Simulation summary

amorphous indium zinc oxide with an atomic In:Zn ratio of 1:3, In atom (bonded to 6 O; 2.61 Å from the defect) at interstitial H (charge -1; as a hydroxyl; nearest metals Zn at 2.0 Å, Zn at 2.2 Å, Zn at 2.6 Å, In at 2.6 Å and Zn at 2.7 Å)
functional: r²SCAN
remark: not checked against measurements; a learned potential made the glass; it may ionize in a larger cell; metals trap two of the electrons, and in HSE06 such forms are almost never as stable as charge +1; without the cell's charged background, about 0.2 eV higher per unit of positive charge; with the core hole its sign may differ
initial-state In 1s binding-energy shift (relative to its element's mean in the defect-free film): 0.19 eV
initial-state In 1s binding-energy shift (relative to the same atom without the defect): -0.10 eV

Pb₂ZrTiO₆ (space group R3m), Hf_Pb center, lattice site of multiplicity 3 and Wyckoff letter a, bonded to 9 O, bond lengths averaging 2.77 Å
functional: DD-RSH-CAM
remark: a lower state may be missing; a further charge may be stable
highest stable charge: 2 e
lowest stable charge: 0.00 e

unpassivated silicon (100) in the p(2×2) tilted-dimer structure, Se atom (in HSe; bonded to H, and to Si of the surface) of reacted H2Se (split into HSe (on Si) and H (on Si)), coverage = 0.85/nm2
functional: r2SCAN ΔSCF on r2SCAN+rVV10 geometries
remark: its lab check passed, but had no case like this; its calibration, in a metal, may not carry over; other products may be lower
core-level Se 3d5/2 binding energy (from the vacuum level of the adsorbate-free surface, calibrated to one measured line): 59.56 eV

slab model of the monoclinic Hf₀.₅Zr₀.₅O₂ (1̄11) surface (P21/c, free-standing, 2 cation layers), Hf and Zr occupying alternate planes, relaxed in-plane cell vectors, as-cleaved areas used, adsorbate-free
functional: r2SCAN+rVV10
remark: not checked against measurements; the k-mesh can miss a band edge
electron affinity (from the bulk band edge, face with the higher vacuum level): 2.96 eV
electron affinity (from the bulk band edge, face with the lower vacuum level): 2.84 eV

amorphous As2Se3, reaction As-Se + H2O → As-OH + H-Se of one molecule with one As-Se bond, at one 2.5 Å bond picked as typical, with the attacked As bonded to 3 Se, and the leaving Se to 2 As at an angle of 88° to the bond, with the molecule beside it, before it reacts
functional: r2SCAN+rVV10
remark: a learned potential made the glass
distance from the attacked As to the leaving Se: 2.46 Å
distance from the attacked As to the molecule's O: 2.74 Å
distance from the molecule's O to the transferred H: 0.98 Å
distance from the leaving Se to the transferred H: 5.51 Å

isolated Cu adatom on C2/m-phase CuAl(111̄) with Al surface termination, β = 125° unit cell, top atoms displaced to the lowest-energy structure found in the original surface cell
functional: RPBE
remark: the same calculation in r2SCAN missed its lab check on pure metals' adatoms; its lowest form is Cu on Al's site plus Al adatom; a lower form of the defect may exist; this form of the face wouldn't be stable in equilibrium; the path runs obliquely to this direction
migration barrier (along [1-10]): 0.49 eV
activation energy of diffusion, formation plus migration (along [1-10], stoichiometric crystal at 300 °C): 0.94 eV
migration barrier counted from the lowest metastable state on its path (along [1-10]): 0.44 eV
migration barrier (across [1-10]): 0.49 eV
activation energy of diffusion, formation plus migration (across [1-10], stoichiometric crystal at 300 °C): 0.94 eV
migration barrier counted from the lowest metastable state on its path (across [1-10]): 0.44 eV

first TS in the Ge-Si bond-breaking reaction of OH⁻(aq) with the SiGe model cluster GeH₂(OH)-SiH₃, 3 further explicit waters, etchant at 1 mol/L, associative path; at this point: Ge-O forms and H transfer
functional: ωB97M-V/SMD//B3LYP-D4
Ge-Si Wiberg bond order (bond to the leaving group): 0.97
intrinsic atomic orbital charge on the central Ge: 0.64 e
intrinsic atomic orbital charge on the leaving Si: 0.40 e
Ge-O Wiberg bond order (forming bond): 0.21

CH₃NC(CH₃)NCH₂* → CH₃NC(CH₃)NCH* + H* on Ru(101̄5)
functional: harmonic transition-state theory on optB88-vdW//rev-vdW-DF2
remark: the same calculation in rev-vdW-DF2 missed its lab check on barriers
log10 of the forward rate constant in s⁻¹ (200 °C): 4.6
log10 of the forward rate constant in s⁻¹ (300 °C): 6.0
log10 of the forward rate constant in s⁻¹ (400 °C): 6.9
log10 of the backward rate constant in s⁻¹ (300 °C, per site at unit coverages): 5.7
log10 of the reaction probability per collision from the gas (300 °C): 0.0

a-InGaZnO (In:Ga:Zn = 1:3:2), O atom (neighbours Ga at 1.88 Å (which has 4 O), Ga at 2.02 Å (5 O), In at 2.17 Å (6 O)), quenched structure 3, no defects, broadening of 1 eV, energy axis shifted so the ZnO peak matches experiment
functional: r2SCAN with a full core hole
remark: not checked against measurements; a learned potential made the glass
peak cross-section of the O K-edge absorption (1st of 2 peaks): 1.22 Mb
peak cross-section of the O K-edge absorption (2nd of 2 peaks): 0.78 Mb

Σ51 (551)[1-10] symmetric tilt grain boundary in fcc Cu
functional: r²SCAN
shortest Cu-Cu distance: 2.28 Å

m-HfO₂, Tiᵢ center, most stable configuration of each charge state
functional: HSE
remark: not checked against measurements
change in formation energy at a hydrostatic volume change of -1.5% (charge +4, Fermi level at the valence band top): 223 meV
change in formation energy at a hydrostatic volume change of +1.5% (charge +4, Fermi level at the valence band top): -297 meV
change in formation energy at -2% biaxial strain in the (001) plane (charge +4, Fermi level at the valence band top): 205 meV
change in formation energy at +2% biaxial strain in the (001) plane (charge +4, Fermi level at the valence band top): -459 meV
change in formation energy at -1% strain under uniaxial stress along [100] (charge +4, Fermi level at the valence band top): -15 meV
change in formation energy at +1% strain under uniaxial stress along [100] (charge +4, Fermi level at the valence band top): -8 meV

a single Ir adatom at an A step (with a square microfacet), with In in every second site of its edge, of Ir(111)
functional: RPBE
remark: the same calculation in r2SCAN+rVV10 missed its lab check on barriers; the adatom is metastable, as it's lower once it enters or rearranges the surface; the added element's arrangement is assumed
hopping barrier on the upper terrace: 0.442 eV
hopping barrier along the step's foot: 1.138 eV
barrier for descending the step by a hop, from its upper edge: 0.928 eV
Ehrlich-Schwoebel barrier by a hop (descent saddle less terrace saddle): 0.360 eV
barrier for descending the step by exchange, from its upper edge: 0.136 eV
Ehrlich-Schwoebel barrier by exchange (descent saddle less terrace saddle): -0.432 eV

amorphous In-Ga-Zn oxide (In:Ga:Zn = 5:1:3), Zn atom (bonded to 4 O; 2.94 Å from the defect) at an O vacancy holding one H (charge +1; as H on metal; the missing O was bonded to 1 Ga and 2 Zn; nearest metals Ga at 1.8 Å, Zn at 2.0 Å, Zn at 2.3 Å, Zn at 2.9 Å and Zn at 3.2 Å)
functional: r²SCAN
remark: such values missed their lab check; a learned potential made the glass
quadrupole coupling C_Q of ⁶⁷Zn: 24.8 MHz
field-gradient asymmetry η: 0.52

Cu substituting for Sc at the Σ5 (210)[001] symmetric tilt grain boundary in L12 Al3Sc, one solute atom per 1.12 nm²
functional: r²SCAN
remark: not checked against measurements
Rice-Wang change in the work of separation per solute atom (negative if embrittling) (solute at its most stable site on either fracture surface): 0.16 eV
change in the work of separation per area (solute at its most stable site on either fracture surface): 0.02 J/m²
free-surface segregation energy from a substitutional site in bulk Al3Sc (negative if bound) (solute at its most stable site on either fracture surface): -1.08 eV

amorphous Si3N4 with 4.3 NH2 and 4.3 NH per nm², reaction [C11H19O2]* + MoCl5 → Cl* + [C11H19O2]MoCl4 at a full inhibitor layer of 2,2,6,6-tetramethyl-3,5-heptanedione (enol) (bound by Hthd + NH2* → C11H19O2* + NH3; 1.7 per nm²), 1.16 nm² cell
functional: optB88-vdW//r2SCAN+rVV10
remark: not checked against measurements; a structure isn't fully relaxed; from a constrained structure, not a true saddle; its edge-sharing tetrahedra may be unusually reactive; its electronic state is in doubt; one patch of a glass that a learned potential made; the slab has a lower form
activation barrier (from the adsorbed state): 5.29 eV

a-InGaZnO (In:Ga:Zn = 2:2:1), 11 non-hydroxyl O atoms (those within 4 Å of the defect) at interstitial H (charge -1; as a hydroxyl; nearest metals Ga at 2.3 Å, In at 2.5 Å, In at 2.7 Å, In at 2.9 Å and Zn at 3.2 Å)
functional: r²SCAN
remark: not checked against measurements; a learned potential made the glass; metals trap two of the electrons, and in HSE06 such forms are almost never as stable as charge +1; without the cell's charged background, about 0.2 eV higher per unit of positive charge
mean initial-state O 1s binding-energy shift (relative to the same atoms without the defect): -0.06 eV

amorphous In-Ga oxide (In:Ga = 1:2), In atom (bonded to 5 O; 2.76 Å from the defect) at an O vacancy (charge 0; the missing O was bonded to 2 In and 2 Ga; nearest metals Ga at 1.8 Å, In at 1.8 Å, Ga at 2.2 Å, In at 2.8 Å and Ga at 3.5 Å)
functional: HSE06 on r2SCAN geometries
remark: such values missed their lab check, which had only other elements; a learned potential made the glass; includes a lasting rearrangement of the glass
quadrupole coupling C_Q of ¹¹⁵In: 489 MHz

amorphous gallium zinc oxide with an atomic Ga:Zn ratio of 2:1, Ga atom (bonded to 4 O; 3.84 Å from the defect) at interstitial H (charge -1; as H on metal; nearest metals Ga at 1.7 Å, Ga at 1.8 Å, Ga at 3.2 Å, Ga at 3.3 Å and Ga at 3.6 Å)
functional: LAK on r2SCAN geometries
remark: such values missed their lab check; a learned potential made the glass; usually not the lowest form at this charge; includes a lasting rearrangement of the glass
quadrupole coupling C_Q of ⁷¹Ga: -27.2 MHz

gas-phase dissociative ionization e⁻ + BMe2(CH2tBu) → BMe2⁺ + CH2tBu + 2 e⁻
functional: r2SCAN-D4//ωB97X-D3(BJ)
remark: not checked against measurements
thermochemical threshold energy at 0 K: 9.98 eV

reaction Al(CH3CH(CH2)CH3)2* → Al(CH3CH(CH2)CH3)* + CH3CH(CH2)CH3* on Al-terminated γ-TiAl(110)
functional: RPBE//rev-vdW-DF2
remark: no saddle, as the path falls straight to the products; the top lies below the separated reactants or products
energy of the proposed path's top above the adsorbed reactant: -0.06 eV

Si₂N₂O (space group Cmc2₁), Ti_Si center, charge -2, spin 1, about C1 symmetry, nucleus: Si with 1 O at 1.64 Å and 3 N at 1.64 to 1.75 Å, 3.31 Å from the atom with the most spin
functional: r2SCAN on HSE06 geometries
remark: this charge is never the stable one; the ground state is unsure
net spin on the atom (in its Voronoi cell): 0.017 electrons

clean (110)-oriented RuAl surface, surface Ru atom (bonded to H, 6 Al and 4 Ru; level with the adsorbate-free surface's top heavy atom) beside intact adsorbed HfCp(NMe2)3, coverage = 1.00/nm2
functional: RPBE ΔSCF on r2SCAN+rVV10 geometries
remark: its lab check passed, but had no case like this; partly dissociated, with a bond stretched by over 18%; its calibration, in a metal, may not carry over; at best metastable, as a reacted form is lower
core-level Ru 3d5/2 binding energy (from the Fermi level, calibrated to one measured line): 278.55 eV

O vacancy in low-density a-InGaZnO₄ (density 5.24 g/cm³), 168-atom supercell, sample 4, E_F at the CBM, referenced to ½O₂
functional: HSE06 (relaxed in HSE06)
remark: a learned potential made the glass; not checked against measurements
formation energy at the most stable site (charge +2): 2.35 eV
formation energy at the most stable site (charge 0): 2.58 eV

the gas-phase dissociation RuO2H2 → Ru(O)H2 + O
functional: r2SCAN-D4//ωB97X-D3(BJ)
remark: not checked against measurements
bond dissociation energy at 0 K: 5.62 eV

clean (010) facet of β-Ga₂O₃, reaction Ga(hfac)2* + Hhfac(g) → Ga(hfac)3* + H* (on O) at a top Ga atom (originally bonded to 3 O), 1.37 nm² slab cell
functional: ωB97M-V//r2SCAN+rVV10
remark: not checked against measurements; a state may be metastable; crowded by its periodic images; the surface is metastable, as it has a lower form
reaction energy of the ligand's uptake: -2.30 eV

bilayer of α-In2Se3-type Ga2S3 (fourfold side up) on α-In2Se3-type Ga2S3 (fourfold side down) sliding from AbBcA BaCcB to AbBcA CbAaC stacking, site order: bottom to top, uppercase = anion
functional: optB86b-vdW
remark: not checked against measurements
lattice constant (fixed at the lone layer's): 3.610 Å
change in the electrostatic potential step (vacuum above minus below): -67.6 mV
switchable 2D polarization (half the magnitude of the change in the vertical dipole per area): 0.299 pC/m
2D elastic constant C11 of one layer: 103.8 N/m
2D elastic constant C12 of one layer: 41.6 N/m

Ga_i in amorphous Ti₄₂C₁₇N₄₁, starting positions at the largest voids, after relaxation, mean over sites
functional: PBEsol on r2SCAN geometries
remark: the same calculation in r2SCAN missed its lab check; a learned potential made the glass; single hops understate the barrier to diffusion
barrier of the easiest single hop: 0.52 eV
solution energy at the easiest hop's saddle (against bulk Ga): 0.93 eV

gaseous NiO2, name: nickel dioxide
functional: binary-encounter-Bethe (BEB) theory on Hartree-Fock orbitals with an ωB97M-V threshold
remark: not checked against measurements; Hartree-Fock's electronic state may differ from DFT's; a ground state's spin is unsure
electron-impact ionization rate coefficient (Maxwellian electrons, kT = 2 eV): 4.4e-17 m³/s
electron-impact ionization rate coefficient (Maxwellian electrons, kT = 3 eV): 4.9e-16 m³/s
electron-impact ionization rate coefficient (Maxwellian electrons, kT = 5 eV): 4.1e-15 m³/s
electron-impact ionization rate coefficient (Maxwellian electrons, kT = 10 eV): 2.7e-14 m³/s

zinc-blende AlP, Ta_Al center, neutral charge state, spin magnetic moment 2 μ_B
functional: GGA-PBEsol
on-site force constant of Ta (in any direction): 16.4 eV/Å²

C-doped polar orthorhombic HfO₂ (Pca2₁) with C on 6.25% of cation sites, stress-free, single Hf₃₀C₂O₆₄ special quasirandom structure, collective polarization reversal through the Pbcm intermediate with oxygen crossing the cation planes
functional: HSE06 on r2SCAN+rVV10 geometries
theoretical band gap (at the transition state): 5.14 eV

amorphous indium gallium oxide with an atomic In:Ga ratio of 2:1, O atom (bonded to 2 In and 1 Ga at 1.84 to 2.13 Å), pristine structure from quench run 2
functional: r²SCAN
remark: such values missed their lab check; a learned potential made the glass
quadrupole coupling C_Q of ¹⁷O: 3.72 MHz
field-gradient asymmetry η: 0.76

half-Heusler MgAuSn (space group F4̄3m), relaxed using the r2SCAN functional
functional: HSE06 + Boltzmann transport with a constant relaxation time
remark: the same calculation in r2SCAN missed its lab check on Hall coefficients for a constant mean free path
ordinary weak-field Hall coefficient at 295 K (negative if electron-like): 2.57 ×10⁻¹⁰ m³/C